DFT results

* one Cl atom on free-standing monolayer h-BN, six-atom hole of one ring: HSE06-D3(BJ) on r2SCAN+rVV10 geometries (remark: barely checked against measurements) BE at the most stable site (vs. gas-phase atom, positive if bound) 3.73 eV, energy relative to ½ Cl2, at its deepest site -2.41 eV, energy of the deepest site relative to adsorption on the pristine sheet -3.23 eV
* hydroxylated (101) face of α-cristobalite SiO2 with 4.9 OH nm⁻² present as single silanols, band of the Si-O stretch of O bonded to Hf and Si (mixed with the Hf-O stretch of O bonded to Hf and Si; one mode per cell) at the reacting site before the step O-Hf(C5H5)2Cl* + H2O → O-Hf(C5H5)2(OH)* + HCl (earlier: HfCp2Cl2 binds at O-H and loses Cl as HCl), 1.6 nm² cell: GGA-PBEsol (remark: such values missed their lab check in r2SCAN+rVV10) harmonic frequency 1023 1/cm
* reaction Mo((CH3)3CN)2(N(CH3)2)2* + H* → Mo((CH3)3CN)2(N(CH3)2)* + HN(CH3)2* on Si-terminated Mo3Si(110): harmonic transition-state theory on rev-vdW-DF2 (remark: this method missed its lab check on barriers; a lower path, on which other bonds change too, may exist) log10 of the forward rate constant in s⁻¹ at 200 °C, per site at unit coverages 1.4, log10 of the forward rate constant in s⁻¹ at 300 °C, per site at unit coverages 3.7, log10 of the forward rate constant in s⁻¹ at 400 °C, per site at unit coverages 5.3
* h-BN, C substituting for N next to Be substituting for B, at the measured lattice, charge +1, spin 1/2, about Cs symmetry, nucleus: C with 2 B at 1.53 Å and 1 Be at 1.75 Å, part of the defect, 2.59 Å from the atom with the most spin: PBEsol on HSE06 geometries A_iso(¹³C) 5.53 MHz, dipolar ¹³C hyperfine coupling constant T (A∥ = a_iso + 2T) -11.4 MHz, ∫(ρ↑ − ρ↓) dV over the atom's Voronoi cell -0.042 electrons
* amorphous indium gallium zinc oxide with an atomic ratio of In:Ga:Zn = 1:4:1, O atom (bonded to 3 Ga at 1.89 to 1.90 Å), defect-free, quenched sample 5: LAK on r2SCAN geometries (remark: such values missed their lab check; a learned potential made the glass) ¹⁷O NMR quadrupolar coupling parameter C_Q 5.66 MHz
* zinc-blende SiGe [F-43m], Re on Si's site, an ordered alloy, charge 0, spin 1/2, about D2d symmetry: r2SCAN on HSE06 geometries total spin-up minus spin-down population of the Ge atoms -0.03 electrons, total spin-up minus spin-down population of the Re atoms 0.88 electrons, total spin-up minus spin-down population of the Si atoms 0.14 electrons
* alpha-TeO2 [P41212], Au on Te's site: r2SCAN with HSE06 band edges zero-phonon energy for hole capture at a centre of charge -2 2.31 eV, Franck–Condon relaxation energy on hole trapping by the -2 charge state 0.78 eV, average phonon energy for hole capture in charge state -2 50 meV, lower bound on the Huang–Rhys factor S for hole capture in charge state -2 15.8, classical NMP hole-capture barrier (initial charge state -2) 0.74 eV, full width at half maximum of the emission band at 300 K for hole capture at charge -2 0.54 eV
* Si-Si bond oxidation of Si(OH)3-Si(SiH3)(GeH3)2 (SiGe cluster model) by HO2⁻ in aqueous solution, 3 further explicit waters, etchant at 1 mol/L, multistep oxidation: LC-ωPBE-D3(BJ)/SMD//B3LYP-D4 (remark: this method missed its lab check; the change with temperature is unreliable) log10 of the Eyring rate constant per bond (s⁻¹) at 80 °C and 1 M etchant 3.9